Q: What does rev-vdW-DF2 with spin-orbit coupling give for a Janus WSSe monolayer (S-W-Se, Se facing up) on a single MoSe2 layer in AbA BcB registry (site letters run upward, cations lowercase and anions uppercase, layers constrained to equal in-plane lattice constants) (remark: not checked against measurements)?
A: The valence band maximum at the Γ point with respect to the top-surface vacuum level is -4.734 eV, the fraction of the VBM state localized on layer 1 from the bottom is 47 %, the fraction of the VBM state localized on layer 2 from the bottom is 53 %, the conduction band minimum at K relative to the top vacuum level is -3.724 eV, the fraction of the CBM probability density in layer 1 from the bottom is 0.00 % and the fraction of the CBM probability density in layer 2 from the bottom is 100 %.

Q: What does ωB97M(2)//PBE0-D3(BJ) give for the gas-phase reaction Al(N(CH3)2)2(iPr-amd) → Al(N(CH3)2)(iPr-amd) + N(CH3)2 (iPr-amd: N,N'-diisopropylacetamidinate) (remark: not checked against measurements)?
A: The molar reaction enthalpy at 298 K is 399.5 kJ mol⁻¹.

Task: estimate the DFT (r2SCAN) result for an O atom (bonded to 3 In; 3.74 Å from the defect) at interstitial H (charge -1; as a hydroxyl; nearest metals Ga at 2.3 Å, In at 2.6 Å, Ga at 2.7 Å, In at 3.0 Å and Ga at 3.5 Å) in amorphous In-Ga-O with In:Ga = 2:1 (remark: not checked against measurements; a learned potential made the glass; it may ionize in a larger cell; metals trap two of the electrons, and in HSE06 such forms are almost never as stable as charge +1; includes a lasting rearrangement of the glass; without the cell's charged background, about 0.2 eV higher per unit of positive charge; with the core hole its sign may differ).
Answer: initial-state O 1s binding energy relative to the average for oxygen in the defect-free film -0.57 eV and O 1s binding energy shift in the initial-state approximation, relative to the same atom without the defect -0.53 eV

Q: What does DFT (PBEsol) give for the Σ41 (540)[001] symmetric tilt grain boundary in fcc Au (remark: not checked against measurements; may depend on the cell's size)?
A: The work of separation (W_sep) is 2.16 J/m^2.

Task: estimate the r²SCAN+rVV10//rev-vdW-DF2 result for *Al(C2H5)3Cl + *RuCl3 → *Al(C2H5)2Cl + *Ru(C2H5)Cl3 on Al-terminated RuAl(100) (remark: this method puts whole depositions too far uphill; a pose with a barely broken bond is lower; a bond is so stretched that an adsorbate may be little more than its pieces).
Answer: reaction energy relative to isolated adsorbed species, without coadsorbate interactions -1.36 eV

Q: What does r²SCAN+rVV10 give for Hf0.5Zr0.5O2:Ti (Pca2₁, Ti on 6.25% of cation sites) ((001)-oriented film at +1% biaxial strain, single Hf15Zr15Ti2O64 special quasirandom structure)?
A: The average Born effective charge of Ti is 5.27 e, the average Born effective charge of Hf is 5.27 e, the average Born effective charge of Zr is 5.35 e and the average Born effective charge of O is -2.65 e.

Task: estimate the r²SCAN+rVV10 result for one Na atom on free-standing pristine monolayer 1T-SnS2 (where it lands) (remark: this method missed its lab check).
Answer: distance from the sheet's mid-plane 3.30 Å

Q: What does DFT (r2SCAN) give for Yb-doped antipolar orthorhombic Pbca ZrO2 with 12.5% Yb on the cation sites and 3.12% charge-compensating O vacancies on the O sites (cell and ions relaxed to zero stress, single Zr28Yb4O62 SQS cell) (remark: not checked against measurements)?
A: The short lattice constant of the pseudocubic cell is 5.096 Å, the intermediate axis length of the pseudocubic unit cell is 5.141 Å and the largest of the three pseudocubic cell lengths is 5.264 Å.

Task: estimate the r²SCAN molecular dynamics result for the recoil ejection of S from the surface of MoS2 in the monolayer limit (outward normal impulse on an outermost sulfur atom bound to the surface via 3 molybdenum neighbors, recoil energy 6.535 eV, one trajectory in a 1.40 nm² simulation cell at 0 K).
Answer: maximum restoring force on the S atom 4.36 eV/Å, displacement of S along the outward surface normal at the maximum restoring force 0.70 Å, polar emission angle as the S comes clear of the surface 0 degrees, tangential kinetic energy of the sulfur atom as it breaks free of the surface 0.00 eV, kinetic energy Ek of the slab as the sulfur atom comes free of the surface 0.18 eV and maximum substrate atom displacement at the moment of S escape 0.17 Å

Task: estimate the PBEsol on r²SCAN+rVV10 geometries result for perovskite SrHfO3 with 1 Sc for Hf and 1 Nb for Hf in 8 formula units (lowest arrangement found, stress-free, space group P-1, pseudocubic axes a ≤ b ≤ c) (remark: not checked against measurements).
Answer: average Born effective charge of Sr along the a axis 2.49 e, mean Born effective charge Z*bb of Sr 2.52 e, mean cc component of the Born effective charge tensor of Sr 2.53 e, average Born effective charge of Hf along the a axis 5.73 e, mean Born effective charge Z*bb of Hf 5.83 e and mean cc component of the Born effective charge tensor of Hf 5.81 e

Q: What does LAK + Landauer transport give for the asymmetric 33° grain boundary (-7 7 -2)/(-5 5 -6) in θ-CuAl2 (remark: the same calculation in r2SCAN missed its lab check on pure metals' clean boundaries; may depend on the cell's size)?
A: The resistance-area product is 1.47 fΩ m², the R̄ (incident from (-7 7 -2) grain) is 57.0 %, the R̄ (incident from (-5 5 -6) grain) is 58.6 % and the ballistic Landauer conductance per unit area is 0.3943 ×10¹⁵ S/m².

Q: What does PBEsol on r²SCAN+rVV10 geometries give for Be-alloyed rock-salt MgO containing 5 Be in place of Mg per 16 formula units (stress-free P1 structure, one SQS configuration, axes of the pseudocubic cell with a ≤ b ≤ c) (remark: not checked against measurements)?
A: The average Born effective charge of Be along the a axis is 1.85 e, the mean Born effective charge Z*bb of Be is 1.81 e, the mean cc component of the Born effective charge tensor of Be is 1.75 e, the average Born effective charge of Mg along the a axis is 1.97 e, the mean Born effective charge Z*bb of Mg is 1.98 e and the mean cc component of the Born effective charge tensor of Mg is 2.01 e.

Q: What does HSE06-D3//r²SCAN+rVV10 give for SiMe3(NEt2) adsorbed on diamond(100)-(2×1), with one H on each dimer atom (molecular adsorption, coverage 0.99 nm⁻²) (remark: not checked against measurements)?
A: The binding energy to the surface (negative if bound) is -0.61 eV.

Task: estimate the r²SCAN-D4//ωB97X-D3(BJ) result for the gas-phase dissociative electron attachment e⁻ + MoCp(CO)(NO) → Mo(CO)(NO) + Cp⁻ (remark: not checked against measurements; the double hybrid and the other functionals disagree; a ground state's spin is unsure).
Answer: thermodynamic threshold (T = 0 K) 2.62 eV

Q: What does optB88-vdW//rev-vdW-DF2 give for the loss of one H atom from adsorbed HCOOH to the Rh(111) surface, leaving HCOO* and H*, at a chlorine precoverage of 6.0 atoms per nm² (surface cell area 1.01 nm²) (remark: the same calculation in rev-vdW-DF2 missed its lab check on clean surfaces' barriers; any barrier to entering the layer is left out)?
A: The Ea,app (from the gas-phase reactant) is -0.21 eV.

Task: estimate the transition-state theory on ωB97M-V//PBE0-D3(BJ) result for the gas-phase reaction PtMe2(cod) + HF → PtMeF(cod) + CH4 (cod: 1,5-cyclooctadiene) (remark: not checked against measurements; the barrier from the reactants' complex may be much higher).
Answer: decadic logarithm of the rate per molecule (s⁻¹) at T = 200 °C with 100 Pa of the co-reactant -6.5, decadic logarithm of the rate per molecule (s⁻¹) at T = 300 °C with 100 Pa of the co-reactant -4.9 and decadic logarithm of the rate per molecule (s⁻¹) at T = 400 °C with 100 Pa of the co-reactant -3.7